Computed values

Within r2SCAN+rVV10, K3LiSi4 (P213) is found to have a ρ of 1.70 g/cm³, an energy above the convex hull of competing phases of 32 meV per atom and a cohesive energy per atom of 3.11 eV atom⁻¹. Within HSE06, as a correction to r2SCAN+rVV10, the (001) surface plane of VO(AsO4) (P4/n, no. 85) is found to have an ionization potential from the HSE06 hybrid functional of 9.22 eV.